[RPBE on r2SCAN+rVV10 geometries] slab of Pca2_1 Hf0.5Zr0.5O2(111) in contact on both sides with the (111) surface of short-circuited rhodium electrodes, 6 cation planes thick, ordered alloy, fcc Rh strained to fit the film, abrupt single-domain model, polarization counted from cubic fluorite, with 1 O removed for each outermost cation at its top interface, polarized toward the top interface (remark: not checked against measurements; includes any change in the interface's reconstruction): energy change from the stoichiometric interface (relative to O2 at 0 K, uncorrected) = 3.15 eV per O removed